First-principles data

Crystal & Symmetry & Functional & Result \\
\hline
ErPdZn & P6̄2m & r²SCAN & Im ε_inter at ħω = 3 eV 10; Im ε_inter at ħω = 5 eV 5.6 \\
Hf2BTe & R-3m & r²SCAN & Im ε_inter at ħω = 3 eV 13; Im ε_inter at ħω = 5 eV 11 \\
Sc₅Pt₂Ga₅ & C2/m & r²SCAN & Im ε_inter at ħω = 0.5 eV 61; Im ε_inter at ħω = 0.75 eV 35; Im ε_inter at ħω = 1 eV 29; Im ε_inter at ħω = 1.25 eV 28; Im ε_inter at ħω = 1.5 eV 29; Im ε_inter at ħω = 2 eV 19 \\
Rh₂CrGa & P4/mmm & r²SCAN & Im ε_inter at ħω = 0.5 eV 56; Im ε_inter at ħω = 0.75 eV 39; Im ε_inter at ħω = 1 eV 39; Im ε_inter at ħω = 1.25 eV 37; Im ε_inter at ħω = 1.5 eV 25; Im ε_inter at ħω = 2 eV 21 \\